Q: What does r2SCAN meta-GGA give for NaCd in Fd-3m?
A: The ΔEf is -0.10 eV/atom.

Q: What does r2SCAN meta-GGA give for BaIrGa6 in P4/mmm?
A: The spectral width of the hyperbolic region is 0.00 eV, the chroma C* is 7, the CIELAB lightness is 78.3, the a* value is 5, the b* component in CIE L*a*b* color space is 5 and the lowest principal plasma energy is 3.55 eV.

Q: What does r²SCAN+rVV10 give for MgMnTe₂ in P-4m2?
A: The bulk elastic modulus is 40 GPa.

In experiments on Li3BN2 (α, tetragonal, P42212), the density is 1.75 g/cm³ (experimental density).
Task: estimate the HSE06 hybrid DFT result for alpha-Li₃BN₂.
Answer: calculated smallest direct band-gap energy Eg,dir 5.25 eV, D_calc 1.79 g/cc and signed distance to the hull of all other phases (positive above) -169 meV atom⁻¹

Q: What does r2SCAN meta-GGA give for CoRu₇ in P-6m2?
A: The bulk elastic modulus is 313 GPa.

Q: What does r2SCAN meta-GGA give for LiZn2F5 in C2/c (temperature: 300)?
A: The r2SCAN BTE lattice thermal conductivity along c at 300 K is 1.92 W/(m K).

Q: What does r²SCAN's bands fitted to HSE06's (with spin-orbit coupling) give for Pb2P2S6 in P21/c?
A: The band gap used in the calculation (HSE06 with spin-orbit coupling) is 2.61 eV.

Task: estimate the r²SCAN+DMFT at 600 K with a fixed double counting, paramagnetic, from the conductivity under 0.5 eV result for FeCo₃Al₂ in P4/mmm.
Answer: plasma energy ħω_p from σ1(ω) below 0.5 eV in dynamical mean-field theory 3.38 eV

Task: estimate the r²SCAN+rVV10 result for Ag₂CdSiTe₃Se in Cm.
Answer: lattice contribution to the thermal conductivity at 300 K, maximized over direction (Boltzmann equation, r2SCAN functional) 0.61 W/(m K)

Task: estimate the r2SCAN meta-GGA result for the (10-14) surface of Ba4Nb2O9 in P63/m.
Answer: specific surface energy 0.70 J m-2

Q: What does r²SCAN+rVV10 give for the (201) surface of K2TiTeS2 in Cmcm?
A: The specific surface energy is 0.34 J m-2.

Task: estimate the a thermal average over PBEsol's bands (fitted to HSE06's) result for ilmenite-type ZnGeO₃.
Answer: hole conductivity effective mass (HSE06 bands) 2.914 m₀

Q: What does Meep, on r²SCAN give for Zr7N8 in P-1?
A: The wire grid polarizer contrast ratio at 365 nm is 8.3 dB and the TM transmittance of the wire-grid polarizer at 365 nm is 77 %.

Task: estimate the r2SCAN meta-GGA result for SrCaFeTaO6 in P21.
Answer: atomic volume 12.1 Å3/atom

Q: What does r2SCAN meta-GGA give for SrAg₄Ge₂ in Cmmm?
A: The modulus of elasticity in shear is 30 GPa and the Young modulus is 79 GPa.

Q: What does Boltzmann equation in r²SCAN+rVV10 give for Cu₂CdSnSe₃S in Cm?
A: The proportion of κL due to wave-like phonon tunnelling at 300 K (Boltzmann equation, r2SCAN) is 2.10 % and the mean relative phonon linewidth at 300 K (dispersion-corrected r2SCAN) is 4.1 %.

Task: estimate the r2SCAN meta-GGA result for Sc6Ni2N in P21/c.
Answer: bulk elastic modulus 89 GPa

Q: What does r2SCAN meta-GGA give for SrLaGaO4 in P212121?
A: The calculated Eg is 4.50 eV.

Q: What does r²SCAN+rVV10 give for In₄As₃S in I-42m?
A: The D_calc is 5.19 g/cc, the signed distance to the hull of all other phases (positive above) is 111 meV atom⁻¹, the cohesive energy is 3.18 eV/atom and the D(EF) is 0.25 per eV per atom.

Q: What does Ziman's formula (on r²SCAN's electron-phonon coupling, with PBEsol's spin-orbit correction) give for Zr₅As₂Te₄ in R-3m?
A: The temperature coefficient of the phonon-limited resistivity at 300 K is 0.358 % per K.

Q: What does r²SCAN+DMFT at 600 K with a fixed double counting give for MAB phase Mn₂AlB₂ in Cmmm (remark: with mostly assumed scattering)?
A: The κe(600 K) from paramagnetic DMFT is 8.8 W/(m K).

Task: estimate the HSE06 hybrid DFT result for Y₂SiTe in R-3m.
Answer: phonon mean free path at 50% cumulative lattice thermal conductivity at 300 K (BTE, HSE06) 38.5 nm and four-phonon scattering fraction for heat-carrying phonons at 300 K (BTE, HSE06) 13.5 %

Q: What does r2SCAN meta-GGA give for PuPb2 in I41/amd?
A: The D_calc is 12.60 g/cc, the signed distance to the hull of all other phases (positive above) is 19 meV atom⁻¹, the cohesive energy is 3.33 eV/atom and the D(EF) is 1.01 per eV per atom.

Measurements on Cs2CrO4 (Pnma) find a formation enthalpy of -341.45 kcal/mol (298.15 K, solution calorimetry).
Task: estimate the r2SCAN meta-GGA result for Cs₂CrO₄ in Pnma.
Answer: ΔEf -2.17 eV/atom

Q: What does r²SCAN+rVV10 give for Sr₄SeS₃ in C2/m?
A: The ΔEf is -2.46 eV/atom.

Q: What does HSE06 hybrid DFT give for NaTlO in P6₃mc?
A: The calculated smallest direct band-gap energy Eg,dir is 2.59 eV.

Task: estimate the PBEsol, harmonic result for Ba₂InSbO₆ in Fm-3m.
Answer: PBEsol frequency of the lowest zone-center optical mode (imaginary given as negative) -65 cm⁻¹, PBEsol wavenumber of the highest mode at q = 0 with no LO-TO correction 737 cm⁻¹, minimum phonon wavenumber over wave vectors that double the unit cell (DFT-PBEsol, negative when imaginary) 54 cm⁻¹, most negative imaginary-mode wavenumber calculated with the PBEsol functional (0 if none) -65 cm⁻¹, maximum lattice vibrational frequency at the PBEsol level 737 cm⁻¹ and wavenumber of the octahedral tilting phonon from DFT-PBEsol (imaginary modes listed as negative) -65 cm⁻¹

Task: estimate the r²SCAN's bands fitted to HSE06's (with spin-orbit coupling) result for La2ZnO4 in Pnma (temperature: 900, bands: hse06, doping: 19).
Answer: HSE06+SOC band gap of the bands used (negative for band overlap) 4.36 eV

Task: estimate the r2SCAN meta-GGA result for the (001) surface of Ca3Mg4In4 in Immm.
Answer: specific surface energy 0.77 J m-2

Q: What does r2SCAN meta-GGA give for the (100) surface of Rh4Zn3Sb in I4/mmm?
A: The specific surface energy is 1.55 J m-2.

Task: estimate the r2SCAN meta-GGA result for Ba₂YInSe₅ in Cmc2₁.
Answer: D_calc 5.30 g/cc, signed distance to the hull of all other phases (positive above) -4 meV atom⁻¹ and cohesive energy 4.51 eV/atom

Q: What does Boltzmann equation in the hybrid HSE06, with Bi's mass set to 96 give for Bi2NiO6 in P42/mnm (temperature: 300, mass of: Bi, mass: 96.0) (remark: without scattering by spins)?
A: The lattice thermal conductivity along the b axis at 300 K from the Boltzmann transport equation in HSE06 with the atomic mass of one element changed is 14.46 W/(m K) and the c-axis κL at 300 K (HSE06, phonon BTE, one element's mass modified) is 17.25 W/(m K).